Simulation summary

According to DFT-PBEsol, ZrNbMn2 [P4/mmm] has a bulk modulus of 196 GPa.
At the PBEsol+U level, barium hexafluoronickelate(IV) (BaNiF₆) [R-3, #148] shows a bulk modulus of 27 GPa.